Calculated properties

## trigonal CsMnO6At (P312, no. 149)
PBEsol results
remark: doubtful: the moment doesn't fit the electron count, so bands are partly filled on this k-mesh
largest spin moment on one atom: 2.418 μB